Sn$_5$PbS$_4$Se$_2$ (Amm2); MACE-MPA-0 (machine-learned potential) (remark: doubtful: the cell and its end members may not have kept one structure); mixing energy relative to Pb$_3$S$_2$Se and Sn$_3$S$_2$Se in the I4/mmm structure -0.616 meV per atom